Calculated properties

transition-state theory on rev-vdW-DF2//r2SCAN+rVV10 predicts that H2 adsorbed on amorphous Al2O3 with 7.2 OH nm⁻² after the reaction O-H* + MoO2Br2 → O-MoO2Br* + HBr (1.11 nm² supercell, gas pressure 10 Pa) (remark: not checked against measurements; one patch of a glass that a learned potential made; the slab has a lower form) has a log10 θ_mol,eq (fractional, non-reactive) at 250 °C of -7.9.
transition-state theory on optB88-vdW//r2SCAN+rVV10 predicts that pentakis(dimethylamido)tantalum adsorbed on a full inhibitor layer of acetic acid (bound by AcOH → C2H3O2* + ½ H2; 5.2 per nm²), less one molecule per cell, on bare TaN(100) (cubic, distorted) (1.54 nm² supercell, gas pressure 10 Pa) (remark: not checked against measurements; its electronic state is in doubt; the ideal slab's distortion is peculiar to this cell; with estimated vibrations) has a log10 θ_mol,eq (fractional, non-reactive) at 250 °C of -3.6.
transition-state theory on ωB97M-V//r2SCAN+rVV10 gives bis(ethylcyclopentadienyl)ruthenium adsorbed on a full inhibitor layer of (dimethylamino)dimethyl(octyl)silane (bound by SiMe2(nOct)(NMe2) + H* → SiC10H23* + C2H7N; 2.8 per nm²), less one molecule per cell, on amorphous SiO2 film surface with an areal OH density of 4.1/nm² (1.45 nm² supercell, gas pressure 10 Pa) (remark: not checked against measurements; a better pose may have been missed; one patch of a glass that a learned potential made; the reference layer relaxed to a lower form; the slab has a lower form; with estimated vibrations) a log10 θ_mol,eq (fractional, non-reactive) at 250 °C of -5.7.
transition-state theory on optB88-vdW//r2SCAN+rVV10 gives H2O adsorbed on a full inhibitor layer of butanethiol (bound by BuSH + OH* → C4H9S* + H2O; 5.7 per nm²) on wurtzite CoO(0001) with 5.7 bridging OH per nm² (a model of cobalt's native oxide) (1.40 nm² cell, gas at 10 Pa) (remark: r2SCAN+rVV10 missed its lab check on layers' densities and losses; includes a rearrangement of the surface; may be too slow, as its settled product isn't used; this method nearly closes the oxide's gap) a log10 θ_mol,eq (fractional, non-reactive) at 250 °C of -13.4.
transition-state theory on HSE06-D3(BJ)//r2SCAN+rVV10 gives bis(cyclopentadienyl)ruthenium adsorbed on rutile SnO2(110) terminated by 4.7 terminal and 4.7 bridging OH groups per nm² (1.29 nm² supercell, gas pressure 10 Pa) (remark: not checked against measurements; an electron probably moves on adsorption; sensitive to the slab's thickness) a log10 θ_mol,eq (fractional, non-reactive) at 250 °C of -6.4.
transition-state theory on HSE06-D3(BJ)//r2SCAN+rVV10 predicts that tetrakis(dimethylamido)hafnium adsorbed on a full inhibitor layer of butanethiol (bound by BuSH + OH* → C4H9S* + H2O; 5.8 per nm²), less one molecule per cell, on hydroxyl-covered hexagonal La2O3(0001) (OH coverage 10.0 nm⁻²) (1.20 nm² supercell, gas pressure 10 Pa) (remark: not checked against measurements; the slab has a lower form; the surface has many forms, and lower ones may exist; with estimated vibrations) has a log10 θ_mol,eq (fractional, non-reactive) at 250 °C of -8.9.
transition-state theory on rev-vdW-DF2//r2SCAN+rVV10 predicts that Mo(CO)6 adsorbed on a full inhibitor layer of thiophene (bound by thiophene → C4H3S* + ½ H2; 3.9 per nm²) on TiN(100) (clean surface) (1.78 nm² supercell, gas pressure 10 Pa) (remark: not checked against measurements; its electronic state is in doubt; with estimated vibrations) has a log10 θ_mol,eq (fractional, non-reactive) at 250 °C of -9.7.
transition-state theory on optB88-vdW//r2SCAN+rVV10 gives MoO2Cl2 adsorbed on a full inhibitor layer of 3-hexyne (bound by hexyne + H* → C6H11*; 2.7 per nm²) on native oxide of tungsten, modeled as amorphous WO3 with 4.1 OH per nm² (1.46 nm² supercell, gas pressure 10 Pa) (remark: not checked against measurements; one patch of a glass that a learned potential made; with estimated vibrations) a log10 θ_mol,eq (fractional, non-reactive) at 400 °C of -8.4.
transition-state theory on ωB97M-V//r2SCAN+rVV10 gives tetrakis(dimethylamido)hafnium adsorbed on a full inhibitor layer of (3-aminopropyl)triethoxysilane (bound by APTES + H* → SiC7H18NO2* + C2H6O; 1.7 per nm²) on amorphous HfO2 film surface with an areal OH density of 6.7/nm² (1.19 nm² supercell, gas pressure 10 Pa) (remark: not checked against measurements; one patch of a glass that a learned potential made; with estimated vibrations) a log10 θ_mol,eq (fractional, non-reactive) at 250 °C of -6.1.
transition-state theory on rev-vdW-DF2//r2SCAN+rVV10 predicts that MoOCl4 adsorbed on a full inhibitor layer of butanethiol (bound by BuSH → C4H9S* + ½ H2; 6.1 per nm²), less one molecule per cell, on clean W(110) surface (1.48 nm² supercell, gas pressure 10 Pa) (remark: not checked against measurements; the reference layer relaxed to a lower form; with estimated vibrations) has a log10 θ_mol,eq (fractional, non-reactive) at 400 °C of 0.0.
transition-state theory on optB88-vdW//r2SCAN+rVV10 gives methoxo(methyl)bis(methylcyclopentadienyl)hafnium adsorbed on amorphous Si3N4 with 4.3 F and 4.3 NH per nm² (1.16 nm² cell, gas at 10 Pa) (remark: not checked against measurements; one patch of a glass that a learned potential made; the slab has a lower form) a log10 θ_mol,eq (fractional, non-reactive) at 250 °C of -4.4.
transition-state theory on rev-vdW-DF2//r2SCAN+rVV10 gives tricarbonyl(trimethylenemethane)ruthenium adsorbed on a full inhibitor layer of 1,2,4-triazole (bound by triazole → C2H2N3* + ½ H2; 5.4 per nm²) on clean Cu(111) surface (1.48 nm² supercell, gas pressure 10 Pa) (remark: not checked against measurements; with estimated vibrations) a log10 θ_mol,eq (fractional, non-reactive) at 250 °C of -10.5.
transition-state theory on r2SCAN+rVV10 predicts that Co(CO)3(NO) adsorbed on a full inhibitor layer of (dimethylamino)trimethylsilane (bound by SiMe3(NMe2) → SiC5H14N* + ½ H2; 1.9 per nm²) on bare Ru(0001) (1.57 nm² cell, gas at 10 Pa) (remark: not checked against measurements; it binds more strongly between the inhibitors; with estimated vibrations) has a log10 θ_mol,eq (fractional, non-reactive) at 250 °C of -9.7.
transition-state theory on r2SCAN+rVV10 predicts that MoO2Cl2 adsorbed on a full inhibitor layer of (dimethylamino)trimethylsilane (bound by SiMe3(NMe2) → SiC5H14N* + ½ H2; 2.0 per nm²) on bare tetragonal W2N(001) (β-Mo2N structure type) (1.46 nm² supercell, gas pressure 10 Pa) (remark: not checked against measurements; its electronic state is in doubt; the slab has a lower form; with estimated vibrations) has a log10 θ_mol,eq (fractional, non-reactive) at 400 °C of 0.0.
transition-state theory on optB88-vdW//r2SCAN+rVV10 gives H2 adsorbed on a full inhibitor layer of butanethiol (bound by BuSH + OH* → C4H9S* + H2O; 3.8 per nm²) on OH-terminated disordered RuO2 layer on Ru(0001) at 3.8 OH/nm², modelling native ruthenium oxide (1.57 nm² supercell, gas pressure 10 Pa) (remark: r2SCAN+rVV10 missed its lab check on layers' densities and losses; a structure isn't fully relaxed; its electronic state is in doubt; one patch of a glass that a learned potential made) a log10 θ_mol,eq (fractional, non-reactive) at 250 °C of -9.5.
transition-state theory on rev-vdW-DF2//r2SCAN+rVV10 gives trichloro(cyclopentadienyl)hafnium adsorbed on clean Co(0001) surface (0.84 nm² supercell, gas pressure 10 Pa) (remark: this method missed its lab check on desorption) a log10 θ_mol,eq (fractional, non-reactive) at 250 °C of 0.0.